First-principles data

Ag$_{2}$HgGeSe$_{4}$ [#82] (carriers: holes, per-atom: 0.1) was studied in r2SCAN, where its SC transition temperature (r2SCAN, hole-doped, 0.1 h⁺/atom) equals 1.1 K, its superconducting T$_{c}$ from an anisotropic r2SCAN calculation at a hole concentration of 0.1 per atom equals 1.2 K, its r2SCAN electron-phonon coupling constant λ at a doping of 0.1 holes per atom equals 0.56 and its r2SCAN ω$_{ln}$ for hole doping of 0.1 per atom equals 6.3 meV.
Within r2SCAN, MgHgCd$_{2}$S$_{4}$ [#31] (carriers: holes, per-atom: 0.1) is found to have a SC transition temperature (r2SCAN, hole-doped, 0.1 h⁺/atom) of 0.0 K, a superconducting T$_{c}$ from an anisotropic r2SCAN calculation at a hole concentration of 0.1 per atom of 0.0 K, a r2SCAN electron-phonon coupling constant λ at a doping of 0.1 holes per atom of 0.24 and a r2SCAN ω$_{ln}$ for hole doping of 0.1 per atom of 7.7 meV.
Within r2SCAN, ZnBeTe$_{2}$ [#122] (carriers: holes, per-atom: 0.1) is found to have a SC transition temperature (r2SCAN, hole-doped, 0.1 h⁺/atom) of 0.3 K, a superconducting T$_{c}$ from an anisotropic r2SCAN calculation at a hole concentration of 0.1 per atom of 0.2 K, a r2SCAN electron-phonon coupling constant λ at a doping of 0.1 holes per atom of 0.36 and a r2SCAN ω$_{ln}$ for hole doping of 0.1 per atom of 15.6 meV.
Within r2SCAN, CdBeS$_{2}$ [#122] (carriers: holes, per-atom: 0.1) is found to have a SC transition temperature (r2SCAN, hole-doped, 0.1 h⁺/atom) of 1.7 K, a superconducting T$_{c}$ from an anisotropic r2SCAN calculation at a hole concentration of 0.1 per atom of 2.2 K, a r2SCAN electron-phonon coupling constant λ at a doping of 0.1 holes per atom of 0.46 and a r2SCAN ω$_{ln}$ for hole doping of 0.1 per atom of 22.2 meV.
Within r2SCAN, Ga$_{2}$GeSe [#115] (carriers: holes, per-atom: 0.1) (remark: the doped crystal may be unstable) is found to have a SC transition temperature (r2SCAN, hole-doped, 0.1 h⁺/atom) of 3.1 K, a superconducting T$_{c}$ from an anisotropic r2SCAN calculation at a hole concentration of 0.1 per atom of 3.1 K, a r2SCAN electron-phonon coupling constant λ at a doping of 0.1 holes per atom of 0.65 and a r2SCAN ω$_{ln}$ for hole doping of 0.1 per atom of 10.4 meV.
Mg$_{2}$ZnTe$_{3}$ [#44] (carriers: holes, per-atom: 0.1) was studied in r2SCAN, where its SC transition temperature (r2SCAN, hole-doped, 0.1 h⁺/atom) equals 0.4 K, its superconducting T$_{c}$ from an anisotropic r2SCAN calculation at a hole concentration of 0.1 per atom equals 0.5 K, its r2SCAN electron-phonon coupling constant λ at a doping of 0.1 holes per atom equals 0.47 and its r2SCAN ω$_{ln}$ for hole doping of 0.1 per atom equals 5.9 meV.
Within r2SCAN, RbAgHfSe$_{3}$ [#63] (carriers: holes, per-atom: 0.1) is found to have a SC transition temperature (r2SCAN, hole-doped, 0.1 h⁺/atom) of 0.7 K, a superconducting T$_{c}$ from an anisotropic r2SCAN calculation at a hole concentration of 0.1 per atom of 1.2 K, a r2SCAN electron-phonon coupling constant λ at a doping of 0.1 holes per atom of 0.48 and a r2SCAN ω$_{ln}$ for hole doping of 0.1 per atom of 7.1 meV.
LiGa2AsSe2 [I-4m2] (carriers: holes, per-atom: 0.1) was studied in r2SCAN, where its SC transition temperature (r2SCAN, hole-doped, 0.1 h⁺/atom) equals 0.3 K, its superconducting T$_{c}$ from an anisotropic r2SCAN calculation at a hole concentration of 0.1 per atom equals 0.3 K, its r2SCAN electron-phonon coupling constant λ at a doping of 0.1 holes per atom equals 0.39 and its r2SCAN ω$_{ln}$ for hole doping of 0.1 per atom equals 9.3 meV.